Within r²SCAN, Zr2NiSi2 (space group P4/mbm) is found to have a density of 6.148 g/cm³, a mean distance to the nearest neighbour of 2.508 Å, a lattice constant a of 6.243 Å, a lattice constant c of 4.121 Å and a mean distance from the Ni site to its 4 nearest neighbours of 2.430 Å.

Al2ScPd3 (space group P4/mmm) was studied in r²SCAN, where its density equals 7.537 g/cm³, its mean distance to the nearest neighbour equals 2.661 Å, its lattice constant a equals 3.064 Å, its lattice constant c equals 9.817 Å and its mean distance from the Al site to its 14 nearest neighbours equals 2.838 Å.

Within r²SCAN, WPd3 (space group P63/mmc) is found to have a density of 14.05 g/cm³, a mean distance to the nearest neighbour of 2.686 Å, a lattice constant a of 5.472 Å, a lattice constant c of 4.586 Å and a mean distance from the Pd site to its 12 nearest neighbours of 2.764 Å.

Ti6PdPt (space group Pm-3) was studied in r²SCAN, where its density equals 7.673 g/cm³, its mean distance to the nearest neighbour equals 2.573 Å, its lattice constant a equals 5.032 Å, its mean distance from Pt to its 12 nearest neighbours equals 2.808 Å and its mean distance from Pd to its 12 nearest neighbours equals 2.818 Å.

tungsten trifluoride (space group C2/m) was studied in r2SCAN+rVV10, where its density equals 8.633 g/cm³, its mean distance to the nearest neighbour equals 2.053 Å, its lattice constant a equals 4.538 Å, its lattice constant b equals 7.855 Å, its lattice constant c equals 5.426 Å and its β of the conventional cell equals 106.7 °.

Within r²SCAN, YNbS4 (space group I41/a) is found to have a density of 3.740 g/cm³, a mean distance to the nearest neighbour of 2.387 Å, a lattice constant a of 6.291 Å, a lattice constant c of 13.91 Å and a mean distance from the S site to its first shell of neighbours of 2.298 Å.

YCd2 (space group P6/mmm) was studied in r²SCAN, where its density equals 7.133 g/cm³, its mean distance to the nearest neighbour equals 2.991 Å, its lattice constant a equals 4.887 Å, its lattice constant c equals 3.530 Å and its mean distance from the Cd site to its 3 nearest neighbours equals 2.822 Å.

Within r²SCAN, RbCdInBr6 (space group P312) is found to have a density of 3.955 g/cm³, a mean distance to the nearest neighbour of 2.792 Å, a lattice constant a of 7.069 Å, a lattice constant c of 7.685 Å and a mean distance from the Br site to its 2 nearest neighbours of 2.742 Å.

In3AlAs4 (space group P-4m2) was studied in r²SCAN, where its density equals 5.169 g/cm³, its mean distance to the nearest neighbour equals 2.579 Å, its lattice constant a equals 4.239 Å, its lattice constant c equals 12.00 Å and its mean distance from the As site to its 4 nearest neighbours equals 2.598 Å.

Within HSE06, Tl2Li3I5 (space group C2/m) is found to have a density of 5.045 g/cm³, a mean distance to the nearest neighbour of 2.939 Å, a lattice constant a of 15.59 Å, a lattice constant b of 4.563 Å, a lattice constant c of 11.11 Å and a β of the conventional cell of 117.6 °.

Ru2RhAl3 (space group Cmmm) was studied in r²SCAN, where its density equals 8.079 g/cm³, its mean distance to the nearest neighbour equals 2.570 Å, its lattice constant a equals 4.214 Å, its lattice constant b equals 12.64 Å, its lattice constant c equals 2.978 Å and its mean distance from the Rh site to its 14 nearest neighbours equals 2.753 Å.

Bi8PdRh3 (space group C2/m) was studied in r²SCAN, where its density equals 11.53 g/cm³, its mean distance to the nearest neighbour equals 2.893 Å, its lattice constant a equals 9.530 Å, its lattice constant b equals 9.538 Å, its lattice constant c equals 7.028 Å and its β of the conventional cell equals 109.7 °.

HfPt2S6 (space group C2/m) was studied in r2SCAN+D3(BJ), where its density equals 6.857 g/cm³, its mean distance to the nearest neighbour equals 2.407 Å, its lattice constant a equals 11.71 Å, its lattice constant b equals 3.565 Å, its lattice constant c equals 9.856 Å and its β of the conventional cell equals 116.4 °.

Ga4AsBi3 (space group I-42m) was studied in r²SCAN, where its density equals 6.915 g/cm³, its mean distance to the nearest neighbour equals 2.588 Å, its lattice constant a equals 6.180 Å, its lattice constant c equals 12.33 Å and its mean distance from the Bi site to its 4 nearest neighbours equals 2.738 Å.

Within r²SCAN, AgZnGaAl2 (space group I4mm) is found to have a density of 5.352 g/cm³, a mean distance to the nearest neighbour of 2.574 Å, a lattice constant a of 3.941 Å, a lattice constant c of 11.87 Å and a mean distance from the Ag site to its 16 nearest neighbours of 3.271 Å.

SrIrNiB2 (space group I-4m2) was studied in r²SCAN, where its density equals 8.017 g/cm³, its mean distance to the nearest neighbour equals 2.289 Å, its lattice constant a equals 3.686 Å, its lattice constant c equals 10.98 Å and its mean distance from the Ni site to its 4 nearest neighbours equals 2.069 Å.

V2Co3Al (space group P4/mmm) was studied in r²SCAN, where its density equals 7.125 g/cm³, its mean distance to the nearest neighbour equals 2.468 Å, its lattice constant a equals 2.875 Å, its lattice constant c equals 8.619 Å and its mean distance from the Co site to its 14 nearest neighbours equals 2.655 Å.

In the lab, ZnTe (F-43m) shows a density of 5.636 g/cm³ (300 K). zinc telluride (space group P3m1) was studied in HSE06, where its density equals 5.522 g/cm³, its mean distance to the nearest neighbour equals 2.660 Å, its lattice constant a equals 4.344 Å, its lattice constant c equals 35.52 Å and its mean distance from the Te site to its 4 nearest neighbours equals 2.661 Å.

Experimentally, NiB (CrB type, Cmcm) has a density of 7.13 g/cm³. Within r²SCAN, nickel monoboride (space group Pnma) is found to have a density of 7.285 g/cm³, a mean distance to the nearest neighbour of 1.946 Å, a lattice constant a of 5.454 Å, a lattice constant b of 2.957 Å, a lattice constant c of 3.929 Å and a shortest distance from Ni to another atom of 2.115 Å.

Within GGA-PBEsol, Cd3Sn2Se2Te3 (space group R3m) is found to have a density of 6.977 g/cm³, a mean distance to the nearest neighbour of 2.948 Å, a lattice constant a of 4.226 Å, a lattice constant c of 51.49 Å and a mean distance from the Cd site to its 6 nearest neighbours of 2.935 Å.

FeCu5Pt2 (space group I4/mmm) was studied in r²SCAN (remark: not the ground state), where its density equals 12.53 g/cm³, its mean distance to the nearest neighbour equals 2.589 Å, its lattice constant a equals 5.177 Å, its lattice constant c equals 7.552 Å, its mean distance from Fe to its 12 nearest neighbours equals 2.616 Å and its mean distance from Cu to its 12 nearest neighbours equals 2.616 Å.

NaCu2VSe4 (space group P-42m) was studied in HSE06, where its density equals 3.760 g/cm³, its mean distance to the nearest neighbour equals 2.408 Å, its lattice constant a equals 5.644 Å, its lattice constant c equals 7.165 Å and its mean distance from the Na site to its 4 nearest neighbours equals 2.912 Å.

PbH4 (space group C2/c) (at 8 GPa) was studied in r2SCAN+rVV10, where its density equals 7.967 g/cm³, its mean distance to the nearest neighbour equals 1.560 Å and its mean distance from the Pb site to its 4 nearest neighbours equals 2.259 Å.

LiSrBi (space group P63/mmc) was studied in HSE06, where its density equals 5.701 g/cm³, its mean distance to the nearest neighbour equals 3.058 Å, its lattice constant a equals 4.879 Å, its lattice constant c equals 8.576 Å and its mean distance from the Bi site to its 3 nearest neighbours equals 2.817 Å.

HfTi2Mo (space group Immm) was studied in r²SCAN, where its density equals 8.566 g/cm³, its mean distance to the nearest neighbour equals 2.682 Å, its lattice constant a equals 3.246 Å, its lattice constant b equals 4.718 Å, its lattice constant c equals 9.371 Å and its mean distance from the Mo site to its 8 nearest neighbours equals 2.742 Å.

RbCdYBr5Cl (space group P1) was studied in HSE06, where its density equals 3.511 g/cm³, its mean distance to the nearest neighbour equals 2.800 Å, its lattice constant a equals 7.152 Å, its lattice constant b equals 7.192 Å, its lattice constant c equals 7.609 Å and its mean distance from Br to its 2 nearest neighbours equals 2.798 Å.

Within r²SCAN, YTlGeI6 (space group P312) is found to have a density of 4.741 g/cm³, a mean distance to the nearest neighbour of 3.067 Å, a lattice constant a of 7.762 Å, a lattice constant c of 7.567 Å and a mean distance from the I site to its 2 nearest neighbours of 3.023 Å.

Within GGA-PBEsol, AgIn (space group Pmma) is found to have a density of 9.368 g/cm³, a mean distance to the nearest neighbour of 2.904 Å, a lattice constant a of 5.075 Å, a lattice constant b of 3.060 Å, a lattice constant c of 5.083 Å and a mean distance from the In site to its 12 nearest neighbours of 3.042 Å.

AlPb (space group P4/mmm) was studied in GGA-PBEsol, where its density equals 8.059 g/cm³, its mean distance to the nearest neighbour equals 3.191 Å, its mean distance from Pb to its 12 nearest neighbours equals 3.252 Å and its mean distance from Al to its 12 nearest neighbours equals 3.252 Å.

Within r²SCAN, Ca2Pd2In (space group Immm) is found to have a density of 5.898 g/cm³, a mean distance to the nearest neighbour of 2.853 Å, a lattice constant a of 4.463 Å, a lattice constant b of 5.855 Å, a lattice constant c of 8.788 Å and a mean distance from the In site to its 4 nearest neighbours of 2.716 Å.

BaAgSnSb (space group Cmcm) was studied in r²SCAN, where its density equals 6.690 g/cm³, its mean distance to the nearest neighbour equals 3.027 Å, its lattice constant a equals 4.881 Å, its lattice constant b equals 19.82 Å, its lattice constant c equals 4.986 Å and its mean distance from the Ag site to its 5 nearest neighbours equals 2.841 Å.

LiSbSe2 (space group R-3m) was studied in r²SCAN, where its density equals 5.155 g/cm³, its mean distance to the nearest neighbour equals 2.832 Å, its lattice constant a equals 4.036 Å, its lattice constant c equals 19.64 Å and its mean distance from the Li site to its 6 nearest neighbours equals 2.816 Å.